{"compound": "4H-SiC", "space_group": "P63mc", "system": "Mg on Si's site next to interstitial F, 4H polytype, charge 0, Cs symmetry, local vibrational mode: the highest of 6, mostly of atoms other than the defect's F and Mg", "method": "HSE06 at r2SCAN's lattice", "remark": "may lie within the host's longitudinal optical band", "harmonic wavenumber [cm-1]": 983}
{"compound": "(101)-oriented alpha-cristobalite SiO2 with 4.9 Q3 Si-OH surface sites per nm²", "system": "band of the bend of CH bonded to two C (the 4th highest in wavenumber of 8 such; 2 modes per cell) at the reacting site after the step O-H* + SiPh(OMe)3 → O-SiPh(OMe)2* + MeOH, 1.6 nm² per periodic cell", "method": "DFT (PBEsol)", "remark": "such values missed their lab check in r2SCAN+rVV10; another conformer than in r2SCAN+rVV10; the product may have lower forms", "harmonic wavenumber (intensity-weighted mean) [cm-1]": 977}